r2SCAN+D3(BJ) predicts that triclinic C4H5N3O2 (P1) (at 4 GPa) (remark: doubtful) has an electron band mass of 2.41 m0.